## ordered TiCl1.5I1.5 (P-62m, #189), bromine atom occupying an iodine lattice site, 1 in 9
DD-PBE0 results
calculated widest DOS gap near the Fermi level EF: 1.860 eV
calculated highest occupied to lowest unoccupied eigenvalue gap: 1.860 eV

## Zr6C3O2 (C2/m, #12), (110) surface, 9.4 Å film
BEEF-vdW results
density of states N(E) averaged over approximately EF ± 0.2 eV: 0.554 states/eV per atom